Calculated properties

formula	theory	remark	result
the reaction NH3* → NH2* + H* on Mo(111)	harmonic transition-state theory on rev-vdW-DF2	this method missed its lab check on barriers	log10 k_f(200 °C) in s⁻¹ 5.3; log10 k_f(300 °C) in s⁻¹ 6.5; log10 k_f(400 °C) in s⁻¹ 7.3; log10 of the backward rate constant in site⁻¹ s⁻¹ at 300 °C and unit coverages 0.0; log10 of the reactive sticking coefficient at 300 °C -0.2
dissociation of adsorbed CH2NC into adsorbed CHNC and H on Co(0001)	harmonic transition-state theory on r²SCAN+rVV10//rev-vdW-DF2	the same calculation in rev-vdW-DF2 missed its lab check on barriers	log10 k_f(200 °C) in s⁻¹ 9.4; log10 k_f(300 °C) in s⁻¹ 10.0; log10 k_f(400 °C) in s⁻¹ 10.4; log10 of the backward rate constant in site⁻¹ s⁻¹ at 300 °C and unit coverages 9.0